compound  system  functional  remark  ETS relative to the gas-phase reactant [eV]
surface reaction SiHCl3_ad → SiCl3_ad + H_ad on Si-terminated NbSi2(10-12) in the presence of 5.2 coadsorbed I per nm²  1.53 nm² of surface per periodic cell  rev-vdW-DF2  this method missed its lab check on clean surfaces' barriers  0.37